Calculated properties

crystal, symmetry, system, method, remark, result
hexagonal molybdenum(IV) telluride, -, N substituting for Te (NTe), DFT-HSE06, not checked against measurements, highest stable charge 0.00 e; lowest stable charge -1 e
dissociative electron attachment to gas-phase SO₂Br yielding O⁻ and SOBr, -, -, r²SCAN-D4//ωB97X-D3(BJ), not checked against measurements, thermochemical threshold energy at 0 K 2.43 eV
single O₂ molecule in an interstitial position in amorphous 3:1 In-Ga oxide, -, "at a site beside a void where it rests at charge 0 as a triplet O2 molecule, with O bonded to no metal, and O bonded to no metal, Fermi level at the conduction band minimum, against O2 gas", DFT-r2SCAN, "a learned potential made the glass; not checked against measurements, and a related check on crystals missed; without dispersion; one site in one model", formation energy (charge 0) 0.93 eV; formation energy (charge -1) 0.83 eV; formation energy (charge -2) 0.66 eV
4H-carborundum, -, "Ti interstitial defect (Tiᵢ), 4H polytype, charge +1, spin 3/2, about C3v symmetry, nucleus: Ti with 6 C at 2.12 to 2.34 Å and 6 Si at 2.22 to 2.47 Å, part of the defect and with the most spin", PBEsol on HSE06 geometries, -, net spin on the atom (in its Voronoi cell) 1.311 electrons
gaseous triisopropoxyborane (B(OiPr)3), -, "C atom (bonded to H, O and 2 C; one of 3 alike), isolated molecule", r²SCAN ΔSCF on r²SCAN+rVV10 geometries, -, "core-level C 1s binding energy (from the vacuum level, calibrated to one measured line) 291.91 eV; core-level C 1s binding-energy shift (relative to C bonded to 4 H in gaseous CH4) 1.07 eV; initial-state part of the C 1s shift (relative to C bonded to 4 H in gaseous CH4) 1.98 eV; final-state (screening) part of the C 1s shift (relative to C bonded to 4 H in gaseous CH4) -0.91 eV"
a-InZnO (In:Zn = 2:1), -, "In atom (bonded to 6 O at 2.10 to 2.30 Å), defect-free, quenched sample 1", r²SCAN with semicore states, "such values missed their lab check, which had only other elements; a learned potential made the glass", quadrupole coupling C_Q of ¹¹⁵In -190 MHz
CoSi₂(110) slab with one O atom substituted at the Co site 3.8 Å below its Co/Si-terminated surface, -, O relaxes off the site, RPBE on rescaled rev-vdW-DF2 geometries, the same calculation in rev-vdW-DF2 missed its lab check on pure metals, "substitution energy (O taken from gaseous H2O minus H2, Co returned to ferromagnetic solid Co) 2.24 eV"
amorphous InGaZnO₄ cooled from the melt at 3 K/ps, -, "Ga atom (bonded to 4 O; 3.51 Å from the defect) at an O vacancy holding two H (charge +2; as one H on metal and a hydroxyl; the missing O was bonded to 1 In, 1 Ga and 2 Zn; nearest metals Ga at 1.9 Å, Zn at 2.1 Å, Zn at 2.5 Å, In at 2.6 Å and Ga at 3.5 Å)", HSE06 on r²SCAN geometries, such values missed their lab check; a learned potential made the glass; includes a lasting rearrangement of the glass, quadrupole coupling C_Q of ⁷¹Ga 9.3 MHz
a bilayer of WSSe (S-W-Se from the bottom) on WSSe (Se-W-S from the bottom) midway between AbA BcB and AbA CaC stacking, -, "sites lettered from the bottom, anions in capitals, doped by two symmetric gates, carriers at 300 K, atoms held fixed", rev-vdW-DF2 with spin-orbit coupling, not checked against measurements, electronic free energy relative to AbA BcB stacking with 3×10¹³ electrons per cm² 16.74 meV per unit cell
amorphous Al2O3 with 7.2 OH per nm², -, "full inhibitor layer of butylsilane (bound by SiH3(nBu) + H* → SiC4H11* + H2), 1.11 nm² cell, 2.7 molecules per nm²", r²SCAN+rVV10, one patch of a glass that a learned potential made; sensitive to the site; the slab has a lower form, diameter of the widest opening once the most weakly held molecule is removed 4.1 Å; fraction of the surface covered by the molecules' van der Waals spheres 0.85; diameter of the widest opening 1.9 Å; mean height of the molecules' top atoms above the surface 4.4 Å
cubic Al₃Zr (zirconium trialuminide), "Pm-3m, No. 221", Al-on-Zr antisite (AlZr), DFT-r2SCAN, -, relaxation volume (216-site supercell) -1.3 Å³; distance from the defect atom to the nearest Al atom 2.82 Å; Bader charge of the Al defect atom 0.13 e
low-density amorphous SiO₂, -, "one NH3 molecule, at one cell's bottleneck, in a ring of 9 Si and 9 O atoms, centred 2.26 Å from the nearest atom of the undisturbed glass, closest contact H to O 2.16 Å, at the transition state", r²SCAN+rVV10, the glass is a bond-switching model; a lower path may be missing, harmonic wavenumber of the guest with the glass held still (highest mode) 3660 cm-1; harmonic wavenumber of the guest with the glass held still (2nd highest mode) 3600 cm-1; harmonic wavenumber of the guest with the glass held still (3rd highest mode) 3500 cm-1; harmonic wavenumber of the guest with the glass held still (4th highest mode) 1640 cm-1; harmonic wavenumber of the guest with the glass held still (5th highest mode) 1630 cm-1; harmonic wavenumber of the guest with the glass held still (6th highest mode) 1110 cm-1
wurtzite zinc monoxide, "P6₃mc, No. 186", "N–H complex (N_{O}–Hᵢ), charge 0, Cs symmetry, local vibrational mode: the 3rd highest of 3, a bend or wag of H across its bond to N", DFT-r2SCAN, -, share of the mode's kinetic energy (on the defect's H) 0.91; share of the mode's kinetic energy (on the defect's N) 0.03; share of the mode's kinetic energy (on a Zn 2.03 Å from the defect's N) 0.02; angle of the motion from the c axis (for the defect's H) 19 degrees
"Ir(111), with a quarter layer of O in fcc hollows (2×2)", -, "Xe atom (bonded to Ir of the surface) of reacted XeF2 (split into Xe (on Ir) and 2 × F (on Ir)), coverage 0.98 per nm²", r²SCAN on r²SCAN+rVV10 geometries, other products may be lower, "Bader charge of Xe (ground state) 0.12 e; Bader charge of Xe (with the core hole, counting its charge) 0.86 e; adsorbate's gain of Bader electrons with the core hole (which overstates the charge transfer) 0.32"
[SrF(H₂O)₇]⁺(aq), -, "distorted square antiprismatic, singlet", ωB97M-V/SMD//B3LYP-D4 with no outer waters, -, HOMO energy -11.297 eV; LUMO energy (may be a diffuse state) 0.314 eV; continuum solvation energy -358.4 kJ/mol; dipole moment (about the center of mass) 12.27 D
substitution of Si by Ti at the coherent interface formed by C54 TiSi₂(001) and the O-terminated (0001) surface of α-quartz SiO₂, -, "one antisite atom per 0.59 nm², matched at 1:1 surface cells, rotated by 0.1°, SiO2 strained by -2.9% and -3.4%, with a the shortest axis and c the longest", DFT-PBEsol, "not checked against measurements; an idealized interface, with no sites tried inside the SiO2; the antisite atom relaxes over 1 Å off that site", segregation energy from a substitutional site in bulk TiSi2 (negative if bound) (most stable site) -2.46 eV